First-principles data

K$_2$VI$_5$ in No. 5 was studied in r2SCAN+U+rVV10, where its size of the spin moment per vanadium atom with spin-orbit interaction included equals 2.01 Bohr magnetons.
Ni3Ir7 in C2/m was studied in r2SCAN, where its size of the spin moment per nickel atom with spin-orbit interaction included equals 0.74 Bohr magnetons and its net spin moment μ$_S$ from a spin-orbit calculation equals 4.36 μB per formula unit.
Ca5Pu3N8 in R-3m was studied in r2SCAN, where its size of the spin moment per plutonium atom with spin-orbit interaction included equals 3.11 Bohr magnetons, its size of the spin moment per nitrogen atom with spin-orbit interaction included equals 0.15 Bohr magnetons and its net spin moment μ$_S$ from a spin-orbit calculation equals 9.54 μB per formula unit.
Within r2SCAN, TaMnPt$_2$ in No. 139 is found to have a size of the spin moment per tantalum atom with spin-orbit interaction included of 0.50 Bohr magnetons and a size of the spin moment per manganese atom with spin-orbit interaction included of 3.58 Bohr magnetons.
Within r2SCAN+U+rVV10, Rb2WI2Br4 in I4/mmm is found to have a size of the spin moment per tungsten atom with spin-orbit interaction included of 1.36 Bohr magnetons.
MnIr$_2$ in No. 62 was studied in r2SCAN, where its size of the spin moment per manganese atom with spin-orbit interaction included equals 3.38 Bohr magnetons and its size of the spin moment per iridium atom with spin-orbit interaction included equals 0.14 Bohr magnetons.
Within r2SCAN, MgCoRuSn in No. 216 is found to have a size of the spin moment per cobalt atom with spin-orbit interaction included of 1.25 Bohr magnetons.
VPt$_9$Zn$_2$ in No. 123 was studied in r2SCAN, where its size of the spin moment per vanadium atom with spin-orbit interaction included equals 1.09 Bohr magnetons.
NbMnNiIr in No. 47 was studied in r2SCAN, where its size of the spin moment per niobium atom with spin-orbit interaction included equals 0.48 Bohr magnetons, its size of the spin moment per manganese atom with spin-orbit interaction included equals 3.23 Bohr magnetons and its net spin moment μ$_S$ from a spin-orbit calculation equals 2.80 μB per formula unit.
Within r2SCAN, MnPd$_{14}$Bi in No. 123 is found to have a size of the spin moment per manganese atom with spin-orbit interaction included of 4.26 Bohr magnetons and a net spin moment μ$_S$ from a spin-orbit calculation of 5.93 μB per formula unit.
CsCaPuF$_6$ in No. 74 was studied in r2SCAN+U, where its size of the spin moment per plutonium atom with spin-orbit interaction included equals 4.22 Bohr magnetons and its net spin moment μ$_S$ from a spin-orbit calculation equals 4.86 μB per formula unit.
Within r2SCAN, NbVRhPt in No. 47 is found to have a size of the spin moment per vanadium atom with spin-orbit interaction included of 1.35 Bohr magnetons.
Within r2SCAN, LaCeOs$_2$As$_2$O$_2$ in No. 99 is found to have a size of the spin moment per cerium atom with spin-orbit interaction included of 0.72 Bohr magnetons.
Within r2SCAN, Na2Sr3PuO6 in C2/m is found to have a size of the spin moment per plutonium atom with spin-orbit interaction included of 3.42 Bohr magnetons.
Li4SnVO6 in C2 was studied in r2SCAN+U, where its size of the spin moment per vanadium atom with spin-orbit interaction included equals 0.80 Bohr magnetons and its net spin moment μ$_S$ from a spin-orbit calculation equals 1.00 μB per formula unit.
Within r2SCAN, MnRh$_2$Ir in No. 123 is found to have a size of the spin moment per manganese atom with spin-orbit interaction included of 3.60 Bohr magnetons.
Within r2SCAN+rVV10, Ca1 Cs2 Pa1 Se4 in P2/m, no. 10 is found to have a size of the spin moment per protactinium atom with spin-orbit interaction included of 0.89 Bohr magnetons.
Within r2SCAN, Ti$_2$RhAuAl$_2$ in No. 187 is found to have a size of the spin moment per titanium atom with spin-orbit interaction included of 0.47 Bohr magnetons.
TiMnCo$_2$Ir$_2$Ga$_2$ in No. 115 was studied in r2SCAN, where its size of the spin moment per titanium atom with spin-orbit interaction included equals 0.31 Bohr magnetons, its size of the spin moment per manganese atom with spin-orbit interaction included equals 3.38 Bohr magnetons, its size of the spin moment per cobalt atom with spin-orbit interaction included equals 1.27 Bohr magnetons and its net spin moment μ$_S$ from a spin-orbit calculation equals 5.16 μB per formula unit.
Within r2SCAN, Y$_2$RuPtC in No. 123 is found to have a size of the spin moment per ruthenium atom with spin-orbit interaction included of 0.16 Bohr magnetons.
Within r2SCAN, Ca2PuO6 in Pnnm is found to have a size of the spin moment per plutonium atom with spin-orbit interaction included of 0.37 Bohr magnetons.
TlNpF$_5$ in No. 71 was studied in r2SCAN, where its size of the spin moment per neptunium atom with spin-orbit interaction included equals 2.41 Bohr magnetons.
Within r2SCAN+U, Cs$_2$NpI$_5$Br in No. 107 is found to have a size of the spin moment per neptunium atom with spin-orbit interaction included of 2.91 Bohr magnetons.
Hf$_5$TaCo$_6$ in No. 71 was studied in r2SCAN, where its size of the spin moment per hafnium atom with spin-orbit interaction included equals 0.14 Bohr magnetons, its size of the spin moment per cobalt atom with spin-orbit interaction included equals 1.46 Bohr magnetons and its net spin moment μ$_S$ from a spin-orbit calculation equals 6.79 μB per formula unit.
Within r2SCAN+U, NpCm$_2$O$_6$ in No. 164 is found to have a size of the spin moment per neptunium atom with spin-orbit interaction included of 1.72 Bohr magnetons, an absolute local spin moment on curium including SOC of 5.95 Bohr magnetons and a net spin moment μ$_S$ from a spin-orbit calculation of 14.56 μB per formula unit.
NaPuBe$_2$H$_8$ in No. 147 was studied in r2SCAN, where its size of the spin moment per plutonium atom with spin-orbit interaction included equals 4.18 Bohr magnetons and its net spin moment μ$_S$ from a spin-orbit calculation equals 4.88 μB per formula unit.
Within r2SCAN, HfMn3Pd12 in P4/mmm is found to have a size of the spin moment per manganese atom with spin-orbit interaction included of 4.19 Bohr magnetons.
CoNi9Sb2 in P4/mmm was studied in r2SCAN, where its size of the spin moment per cobalt atom with spin-orbit interaction included equals 2.12 Bohr magnetons and its net spin moment μ$_S$ from a spin-orbit calculation equals 3.97 μB per formula unit.
C$_{10}$H$_{18}$Cl$_4$N$_4$O$_2$W in No. 15 was studied in r2SCAN+rVV10, where its size of the spin moment per tungsten atom with spin-orbit interaction included equals 0.92 Bohr magnetons.
Within r2SCAN, LiAc$_2$NpS$_5$ in No. 36 is found to have a size of the spin moment per neptunium atom with spin-orbit interaction included of 3.42 Bohr magnetons.
Within r2SCAN, Sc4CoNi2Ir in R-3m is found to have a size of the spin moment per cobalt atom with spin-orbit interaction included of 1.48 Bohr magnetons, a size of the spin moment per nickel atom with spin-orbit interaction included of 0.62 Bohr magnetons, a size of the spin moment per iridium atom with spin-orbit interaction included of 0.19 Bohr magnetons and a net spin moment μ$_S$ from a spin-orbit calculation of 1.99 μB per formula unit.
Within r2SCAN+rVV10, K$_2$La$_2$PaS$_6$ in No. 12 is found to have a size of the spin moment per protactinium atom with spin-orbit interaction included of 0.81 Bohr magnetons and a net spin moment μ$_S$ from a spin-orbit calculation of 0.93 μB per formula unit.